formula  space group  observed  functional  remark  formation energy [eV per atom]
CuBi  #166  -  DFT-PBEsol  -  0.23
Pd₃Ag₂CuSn₂  #25  -  DFT-PBEsol  -  -0.27
InSc₃N₄  #187  -  PET-MAD-S 1.6 (machine-learned potential)  -  -1.57
thortveitite-type lutetium disilicate  -  -  SevenNet-l3i5 (machine-learned potential)  -  -3.28
Hf₂Zr₂TiN₅  #166  -  WC  -  -2.17
In₃Ga₂AlN₆  #156  -  DFT-PBEsol  -  -0.35
hexagonal Laves phase TiFe₂  -  formation enthalpy = -87.446 kJ/mol (298 K)  rVV10  doubtful: it includes the strain energy of another functional's geometry  -0.26
GaAlAsP3  P3m1  -  DFT-r2SCAN  -  -0.20